In3Ga2PAs4 [Cm], (010) surface, 4.2 Å film; r2SCAN+rVV10; computed smallest direct gap 2.054 eV
ordered SnS1.5Se0.5 [C2/m, monoclinic]; HSE06+D3; computed smallest direct gap 1.979 eV